DFT results

| Crystal | Symmetry | System | lab value | Method | Result |
|---|---|---|---|---|---|
| sodium tetrachlorobismuthate | P2$_{1}$2$_{1}$2 | - | - | r2SCAN+rVV10 | energy of formation -1.5 eV/atom |
| LiSc3O3N | Pm-3m | - | - | GGA-PBEsol | density 4.11 g/cm³; energy above competing phases -11 meV/atom; states at Fermi level 0.15 per eV per atom |
| Zn$_{4}$Cd$_{2}$Ba | I4/mmm | - | - | r2SCAN meta-GGA | net moment 0.0 μB/atom |
| MgNa$_{2}$Si | P4/nmm | - | - | AMSET without the carriers' screening of phonons (r2SCAN's bands fitted to HSE06's, with spin-orbit coupling) | mobility of holes at 600 K by AMSET 31 cm²/(V s); peak power factor with holes at 600 K by AMSET 29.6 μW/(cm K²); Seebeck coefficient with 10¹⁹ holes per cm³ at 600 K by AMSET 415 μV/K; peak figure of merit with holes at 600 K for an assumed lattice 0.83; mobility of holes at 600 K by AMSET along the second-best axis 38 cm²/(V s); rate at which polar phonons scatter holes in the pure crystal at 600 K 106.8 per ps |
| Bi$_{2}$SnPbIn$_{2}$(21$\bar{3}$0) slab | P$\bar{6}$m2 | - | - | r2SCAN meta-GGA | surface energy 0.3 J/m2 |
| SnSrTe$_{2}$(31$\bar{1}$) slab | C2/m | - | - | r2SCAN meta-GGA | surface energy 0.2 J/m2 |
| half-Heusler HfRhSb | F-43m | - | - | Meep, on r2SCAN with the gap of HSE06 | wire-grid extinction ratio at 365 nm 53.0 dB; wire-grid transmittance at 365 nm 55 % |
| Cr$_{2}$ZnN$_{3}$ | Immm | - | - | r2SCAN meta-GGA | density 6.41 g/cm³; energy above competing phases 176 meV/atom; cohesive energy 4.23 eV/atom; states at Fermi level 0.50 per eV per atom |
| tetragonal strontium molybdate(VI) | - | - | formation enthalpy -370 kcal/mol, or -2.67 eV/atom (298 K) | r2SCAN meta-GGA | energy of formation -2.8 eV/atom |
| CsIn(TeO3)BrCl | P21/c | temperature: 300 | - | r2SCAN meta-GGA | lattice thermal conductivity in its best direction at 300 K by the Boltzmann equation in r2SCAN 0.92 W/(m K); mean lattice thermal conductivity with one isotope of each element at 300 K by the Boltzmann equation in r2SCAN 0.56 W/(m K); share of the heat-carrying phonons' scattering that is by four-phonon collisions at 300 K by the Boltzmann equation in r2SCAN 15.1 %; free path beyond which half of the heat is carried at 300 K by the Boltzmann equation in r2SCAN 8.4 nm; lattice thermal conductivity along a at 300 K by the Boltzmann equation in r2SCAN 0.42 W/(m K); lattice thermal conductivity along b at 300 K by the Boltzmann equation in r2SCAN 0.92 W/(m K) |
| MgAl2Ti3O10 | Cm | (102) surface | - | r2SCAN meta-GGA | surface energy 1.0 J/m2 |
| ScCuTe$_{2}$ | I$\bar{4}$2d | - | - | HSE06+D3 | computed least direct gap 2.00 eV; computed band gap with spin-orbit coupling 1.76 eV; density 5.18 g/cm³; energy above competing phases 264 meV/atom |
| Mg$_{4}$B$_{6}$O$_{12}$Te | I$\bar{4}$3m | - | - | r2SCAN meta-GGA | bulk modulus 173 GPa |
| mercuric sulfide | C2/c | - | HgS (cinnabar): bulk modulus 19.4 GPa (isothermal, powder XRD) | r2SCAN meta-GGA | bulk modulus 17 GPa |
| Zn$_{2}$Te$_{7}$O$_{16}$(110) slab | C2 | - | - | r2SCAN meta-GGA | surface energy 0.3 J/m2 |
| InSc$_{3}$O$_{2}$(001) slab | Pmmn | - | - | r2SCAN meta-GGA | surface energy 1.1 J/m2 |
| La$_{4}$BaO$_{6}$ | Cmcm | - | - | r2SCAN meta-GGA | least plasma energy over polarisations 0.33 eV; ratio of the second-greatest to the greatest of the three principal plasma energies 0.80; share of sunlight that a flat surface absorbs 65 %; transmittance of daylight through a film 10 nm thick 82 %; plasmonic quality −ε1/ε2 at 633 nm 0.00; reflectance at 633 nm 20 % |
| w-boron nitride | P6$_{3}$mc | temperature: 300, grain: 20 | BN (hexagonal, P63/mmc): thermal conductivity 390 W/(m K) (in the basal plane, 298 K, bulk) | HSE06 hybrid DFT | lattice thermal conductivity in its best direction at 300 K by the Boltzmann equation in HSE06 793.33 W/(m K); mean lattice thermal conductivity with one isotope of each element at 300 K by the Boltzmann equation in HSE06 1472.01 W/(m K); share of the heat-carrying phonons' scattering that is by four-phonon collisions at 300 K by the Boltzmann equation in HSE06 0.5 %; free path beyond which half of the heat is carried at 300 K by the Boltzmann equation in HSE06 342.6 nm; lattice thermal conductivity along a at 300 K by the Boltzmann equation in HSE06 793.33 W/(m K); lattice thermal conductivity along b at 300 K by the Boltzmann equation in HSE06 793.33 W/(m K) |
| V2Co3Sn2 | P-4m2 | - | - | r2SCAN meta-GGA | largest atomic moment 1.47 μB; magnetisation 0.34 T; size of the spin polarisation at Fermi level 100 %; lead of parallel spins over the best other order 31 meV per magnetic atom |
| delafossite copper(I) aluminate | R$\bar{3}$m | temperature: 300 | - | Boltzmann equation in r2SCAN | mean width of the phonons, as a share of their frequency, at 300 K by the Boltzmann equation in r2SCAN 1.78 %; share of the lattice thermal conductivity that is tunnelling between modes at 300 K by the Boltzmann equation in r2SCAN 0.25 % |
| Ta$_{3}$ScS$_{6}$ | R32 | - | - | HSE06 hybrid DFT | energy of formation -1.5 eV/atom |
| SnGe$_{3}$Si$_{4}$ | I$\bar{4}$2m | gap: own, wavelength: 365, period: 100, width: 30, height: 150 | - | r2SCAN, with independent particles | film's refractive index n at 365 nm 4.60; film's extinction coefficient k at 365 nm 2.25 |
| CuYO$_{3}$ | Pnma | - | - | r2SCAN+U | net moment 0.0 μB/atom |
| AuCo$_{2}$CuO$_{4}$ | P$\bar{6}$m2 | temperature: 300 | - | r2SCAN+U | lattice thermal conductivity in its best direction at 300 K by the Boltzmann equation in r2SCAN+U 81.02 W/(m K); mean lattice thermal conductivity with one isotope of each element at 300 K by the Boltzmann equation in r2SCAN+U 66.51 W/(m K); share of the heat-carrying phonons' scattering that is by four-phonon collisions at 300 K by the Boltzmann equation in r2SCAN+U 7.4 %; free path beyond which half of the heat is carried at 300 K by the Boltzmann equation in r2SCAN+U 83.6 nm; lattice thermal conductivity along a at 300 K by the Boltzmann equation in r2SCAN+U 81.02 W/(m K); lattice thermal conductivity along b at 300 K by the Boltzmann equation in r2SCAN+U 81.02 W/(m K) |